| Compound | Symmetry | Functional | Result |
|---|---|---|---|
| SrAg2SnBr6 | R-3 | HSE06 | computed band gap Eg 3.62 eV |
| AlLiNa2As2 | Cmce | r2SCAN | E_hull 0.0 meV atom⁻¹; cohesive energy Ec 2.95 eV atom⁻¹; calculated density 3.11 g/cm³ |
| In2SrTe2Se2 | Cccm | r2SCAN+rVV10 | elastic shear modulus 9.7 GPa; E 26.1 GPa; negative ratio of transverse to axial strain 0.34; calculated density 5.31 g/cm³; bulk modulus 27.2 GPa; universal anisotropy 8.9 |
| La2BaO4 | C2/c | r2SCAN | shortest La–O bond length 2.28 Å; shortest Ba–O bond length 2.57 Å |
| V6MgO15 | Cm | r2SCAN+U | average Bader volume per Mg atom 5.3 Å3; average Bader volume per V atom 6.9 Å3; average Bader volume per O atom 14.5 Å3 |
| Ni4BP | P4/mmm | r2SCAN | ε″ (interband, 0.5 eV) 60; ε″ (interband, 0.75 eV) 35; ε″ (interband, 1 eV) 26; ε″ (interband, 1.25 eV) 23; ε″ (interband, 1.5 eV) 21; ε″ (interband, 2 eV) 16 |
| In2PdCa | Cmcm | r2SCAN | spectral position of the reflectivity minimum 570 nm; reflectance at the local minimum of the reflection spectrum 50 % |
| Cr2O3F | Imma | r2SCAN+U | real permittivity ε′ at 633 nm 3.2; imaginary part of the dielectric function at 633 nm 1.6 |
| LiLa2IrO6 | P21/c | r2SCAN | largest on-site spin moment (sphere-integrated) 0.80 μB; energy of the lowest competing magnetic order relative to the lowest altermagnetic order -21 meV per magnetic atom |
| C16H14O6 | Pba2 | r2SCAN+rVV10 | carbon 2p occupation number per atom 2.6; occupied C 2p band center relative to the valence band maximum -5.44 eV; hydrogen 1s occupation number per atom 0.6; occupied H 1s band center relative to the valence band maximum -6.10 eV; oxygen 2p occupation number per atom 4.5; occupied O 2p band center relative to the valence band maximum -4.62 eV |
| K8P2Po | Immm | HSE06 | computed smallest valence-to-conduction band separation at the same k-point 1.09 eV; computed Eg (with SOC) 1.04 eV; computed smallest direct gap including spin–orbit coupling (SOC) 1.08 eV |
| ordered In0.8Ga0.2I | I4/m | r2SCAN+rVV10 | shortest Ga–I bond length 3.26 Å; shortest In–I bond length 3.38 Å |
| C17H15ClO5 | P-1 | HSE06 | computed band gap Eg 3.25 eV |
| GaNi2Y4Ge4 | C2/m | r2SCAN | elastic modulus c44 69.1 GPa; elastic modulus c55 47.8 GPa; elastic modulus c66 72.6 GPa; elastic modulus c15 -11.5 GPa; elastic modulus c25 8.5 GPa; elastic modulus c35 1.6 GPa |
| PdNb2Si2 | C2/m | r2SCAN | density of electronic states at εF 0.20 per eV per atom |
| Li3La3InSi2 | P-62m | r2SCAN | CIE L* 78; a* -3; CIELAB yellow-blue coordinate b* -1; CIE 1976 a,b chroma 3 |
| AlC3NH8Cl2 | P-1 | r2SCAN+rVV10 | zz component of the N electric-field-gradient tensor in its principal axis system -6.33 ×10²¹ V/m²; N quadrupolar asymmetry parameter ηQ 0.84; size of the N NMR quadrupolar coupling CQ 3.13 MHz; highest zero-field quadrupole resonance frequency of the N nuclei 3.00 MHz; zz component of the Al electric-field-gradient tensor in its principal axis system -0.89 ×10²¹ V/m²; Al quadrupolar asymmetry parameter ηQ 0.70 |
| Al2Rh2Ca | P4/nmm | r2SCAN | density of electronic states at εF 0.36 per eV per atom |
| RhTiHf | I4mm | r2SCAN | ħω_p (intraband, unscreened) 3.96 eV; minimum unscreened plasma energy over polarizations 3.41 eV; lowest plasmon energy 9.68 eV; opaque-surface solar absorptance α_sol 41 %; luminous transmittance T_lum for a 10 nm thin film 15 %; spectral extent of optical hyperbolicity 0.00 eV |
| C12H12BN8O4PbRe | P-1 | r2SCAN+rVV10 | average Bader volume per H atom 6.0 Å3 |
| BeCsSbTe3 | P2_1/m | r2SCAN+rVV10 | E_hull 37 meV atom⁻¹; cohesive energy Ec 3.04 eV atom⁻¹; calculated density 4.96 g/cm³; ΔEf with SOC -0.535 eV atom⁻¹ |
| V6FeRu | Cmmm | r2SCAN | zz component of the Fe electric-field-gradient tensor in its principal axis system 3.00 ×10²¹ V/m²; Fe quadrupolar asymmetry parameter ηQ 0.08; zz component of the Ru electric-field-gradient tensor in its principal axis system 7.46 ×10²¹ V/m²; Ru quadrupolar asymmetry parameter ηQ 0.04; size of the Ru NMR quadrupolar coupling CQ 82.9 MHz; highest zero-field quadrupole resonance frequency of the Ru nuclei 24.9 MHz |
| Ag2CuPt5 | I4/mmm | r2SCAN | ħω_p 4.53 eV; Fermi-surface rms average of vF 3.73 ×10⁵ m/s; λ × ρ0 12.4 ×10⁻¹⁶ Ω m²; minimum unscreened plasma frequency 3.05 eV; Drude plasma energy (maximum over directions) 5.11 eV; electrical resistivity times electron mean free path (ρ·λ) for transport along the best axis 9.58 ×10⁻¹⁶ Ω m² |
| Pd3Nb | P6_3/mmc | r2SCAN | ħω_p (intraband, unscreened) 3.93 eV; minimum unscreened plasma energy over polarizations 3.05 eV; lowest plasmon energy 9.30 eV; opaque-surface solar absorptance α_sol 40 %; luminous transmittance T_lum for a 10 nm thin film 10 %; spectral extent of optical hyperbolicity 0.00 eV |
| Al3Rh2La2 | C2/m | r2SCAN | spectral extent of optical hyperbolicity 0.00 eV; mean imaginary dielectric constant ε₂ due to interband transitions at wavelengths of 800 to 2500 nm 38 |
| SrCaAu2Ge2 | P-3m1 | r2SCAN | elastic shear modulus 31.6 GPa; E 81.0 GPa; negative ratio of transverse to axial strain 0.28; calculated density 7.77 g/cm³; bulk modulus 55.1 GPa; universal anisotropy 0.83 |
| PuI2F | R3m | r2SCAN+rVV10 | ΔEf -2.38 eV atom⁻¹ |
| PdTi4S8 | F-43m | r2SCAN | ε″ (interband, 3 eV) 6.5; ε″ (interband, 5 eV) 10 |
| TiNiTl2O6 | C2/m | r2SCAN+U | me* (5° from [001]) 0.31 m_e; effective mass of electrons along the crystallographic b axis 0.35 m_e; electron mass in a direction 5° away from the perpendicular to the b–c plane 0.42 m_e |
| C17H12BrNO | P-1 | r2SCAN+rVV10 shifted to the HSE06 gap | RI (long-wavelength limit) 1.92; high-frequency relative permittivity 3.67; refractive index at a wavelength of 589 nm 2.01; birefringence in the long-wavelength limit 0.601; optical anisotropy Δn (589 nm) 0.734; νd 12 |
| SnZn2SiN4 | Pmn2_1 | r2SCAN | hole eff. mass (a direction) 0.49 m_e; effective mass of holes in the c direction 3.0 m_e; b-axis hole mass mh,b 8.3 m_e |
| (C6H4O2)(C6I2F4) | P-1 | r2SCAN+rVV10 | bulk elastic modulus 12 GPa |